Computed values

r2SCAN+rVV10 run on clean Si(001)-2×1, reaction AsH2C(CH3)3(g) → AsHC(CH3)3* + H* (dissociative adsorption) at neighbouring atoms of two dimers in one row (bare Si and bare Si), 2.36 nm² cell (remark: the path was followed in a higher electronic state) finished: interatomic distance of the newly created As-Si bond in the reaction product = 2.38 Å, interatomic distance of the newly created H-Si bond in the reaction product = 1.49 Å